Computed values

Compound  Symmetry  Theory  Remark  Formation energy from the elements [eV/atom]
trigonal AlAsCsH  P3m1, trigonal  DFT-HSE06  -  -0.52
tetragonal Al4Co2Mn  P4/mmm, tetragonal  PET-OMat-S (machine-learned potential)  not the ground state  -0.44